Computed values

orthorhombic CuPt2 (space group Pnma, No. 62), (001) face, 12.2 Å thick by MEAM (force field) => surface energy 1.72 J/m2